the cyclo[CCHCH(O)CHCHCH] surface species on rhodium (211) was studied in rev-vdW-DF2, where its shortest bond from adsorbate O to surface Rh equals 1.97 Å, its shortest bond from adsorbate C to surface Rh equals 2.02 Å, its shortest bond from adsorbate H to surface Rh equals 1.96 Å, its O-C bond length within the adsorbate equals 1.41 Å and its longest C-C bond length within the adsorbate equals 1.54 Å.